Simulation summary

Compound; Space group; System; Method; Remark; Result
Cd1 P2; I4₁22; -; r2SCAN; -; "elastic constant C33 116.2 GPa; elastic constant C44 41.93 GPa; Poisson's ratio (Hill average) 0.272"
Ca1 Cu2 Pb2 Sc1; P3̄m1; (0001) plane strained biaxially by +1%; vdW-DF3-opt2; doubtful; energy relative to the unstrained cell 1.718 meV/atom
Ba2 O5 Y2; C2/m; -3% uniaxial deformation along [100]; HSE06; -; computed band gap 4.25 eV
Au8 Ta1 W1; Cmmm; -; PBEsol; -; density of states within about 0.2 eV of the Fermi level 0.442 states/eV per atom